DFT results

tetragonal Ca2Mg2ThGe3O12 (I4_1/acd) was studied in r2SCAN, where its bulk modulus B0 equals 137 GPa.
tetragonal Hf6Ru2Pd5Al16 (I4/mmm) was studied in r2SCAN, where its bulk modulus B0 equals 146 GPa.
tetragonal Ti3Pd5In (P4/mmm) was studied in r2SCAN, where its bulk modulus B0 equals 155 GPa.
Within r2SCAN, rhombohedral PrWN3 (R3c) is found to have a bulk modulus B0 of 188 GPa.
Ca2LaYGa2O8 (Pmc21) was studied in r2SCAN, where its bulk modulus B0 equals 121 GPa.
Within r2SCAN, hexagonal Ca2MgRe3 (P6_3/mmc) is found to have a bulk modulus B0 of 126 GPa.
Within r²SCAN+rVV10, orthorhombic KSc3O5 (Pnma) is found to have a bulk modulus B0 of 92 GPa.
TlV3O8 (P2/c) was studied in r²SCAN+rVV10, where its bulk modulus B0 equals 31 GPa.
Within r2SCAN, hexagonal Ti4Nb2CdB10S2 (P-6m2) is found to have a bulk modulus B0 of 135 GPa.
Within r2SCAN, Ti2Bi (I41/acd) is found to have a bulk modulus B0 of 66 GPa.
Within r²SCAN+rVV10, monoclinic Cu(BF4)F2 (P2_1/c) is found to have a bulk modulus B0 of 28 GPa.
Within r2SCAN, orthorhombic Mn7Ni2Al7 (Pmm2) is found to have a bulk modulus B0 of 100 GPa.
Within r²SCAN+rVV10, tetragonal TaSiTe (P4/nmm) is found to have a bulk modulus B0 of 60 GPa.
tetragonal NaY4GaS4 (I4/m) was studied in PBEsol, where its bulk modulus B0 equals 71 GPa.
Within r2SCAN, trigonal Sr3Nb6F20 (P-3c1) is found to have a bulk modulus B0 of 40 GPa.
trigonal ordered MgBe2Ga0.5Al1.5N4 (P-3m1) was studied in r2SCAN, where its bulk modulus B0 equals 196 GPa.
Within r2SCAN, SrCa3Hf4O12 (R3c) is found to have a bulk modulus B0 of 163 GPa.
rhombohedral RaBi2Te4 (R-3m) was studied in r²SCAN+rVV10, where its bulk modulus B0 equals 30 GPa.
AlTaMoO6 (P21/c) was studied in r²SCAN+rVV10, where its bulk modulus B0 equals 231 GPa.
Within r²SCAN+rVV10, monoclinic GeOsS (P2_1/c) is found to have a bulk modulus B0 of 172 GPa.
hexagonal Zr4TlC2 (P6_3/mmc) was studied in r2SCAN, where its bulk modulus B0 equals 126 GPa.
Within LDA, hexagonal Mo2Os3Si (P6_3/mmc) is found to have a bulk modulus B0 of 321 GPa.
monoclinic Pd3PtSb4 (P2/m) was studied in r2SCAN, where its bulk modulus B0 equals 120 GPa.
monoclinic Ru2PdPt (P2/m) was studied in r2SCAN, where its bulk modulus B0 equals 266 GPa.
tetragonal Sr2NiMoO6 (I4/m) was studied in r²SCAN+U, where its bulk modulus B0 equals 152 GPa.
orthorhombic LiGaO2 (Pnma) was studied in r²SCAN+rVV10, where its bulk modulus B0 equals 168 GPa.
rhombohedral TiWC2 (R-3m) was studied in r2SCAN, where its bulk modulus B0 equals 324 GPa.
Within r²SCAN+rVV10, Bi4Cu8O4S7 (P2/m) is found to have a bulk modulus B0 of 80 GPa.
Within r2SCAN, Sc2WO6 (P42/mnm) is found to have a bulk modulus B0 of 201 GPa.
Within r2SCAN, orthorhombic Zr3Ru2OsB3 (Pmma) is found to have a bulk modulus B0 of 241 GPa.
Within r2SCAN, rhombohedral Be3(PO4)2 (R3) is found to have a bulk modulus B0 of 116 GPa.
Within r2SCAN, cubic Na3TeF (Pm-3m) is found to have a bulk modulus B0 of 33 GPa.